Computed values

| Compound | System | Theory | Remark | r_O–H (broken bond, product geometry) [Å] | Mayer bond index for the cleaved O-H bond in the product | d(Cu–O) of the new bond in the product [Å] | Mayer bond order (MBO) of the newly formed Cu–O bond in the product | d(Cu–H) of the new bond in the product [Å] | Mayer bond order (MBO) of the newly formed Cu–H bond in the product |
|---|---|---|---|---|---|---|---|---|---|
| gas-phase oxidative addition Cu(hfac) + CH3OH → CuH(CH3O)(hfac) | hfac: hexafluoroacetylacetonate | ωB97X-D3(BJ) | a species has a lower, rearranged form | 2.00 | 0.10 | 1.75 | 0.97 | 1.41 | 0.78 |